Formula; Space group; Case; Functional; Remark; Result
Cr₂CoAl₃; P4/mmm; -; WC; "not the ground state; doubtful: it includes the strain energy of another functional's geometry"; formation energy -0.16 eV/atom
KInS₂; P3m1; -; AM05; -; formation energy -0.87 eV/atom
HfTiSe₄; Pmn2₁; -; DFT-PBEsol; -; "shear modulus (Hill average) 30.52 GPa; Young's modulus (Hill average) 72.48 GPa; highest zone-centre vibration of the computed cell 257.6 cm⁻¹; Poisson's ratio (Hill average) 0.188; longitudinal speed of sound in a polycrystal 3.535 km/s; transverse speed of sound in a polycrystal 2.192 km/s"
HfV2PtS8; C2/m; on the lattice of HfSn2PtS8; MVS; -; magnetic moment 0.17 μB/atom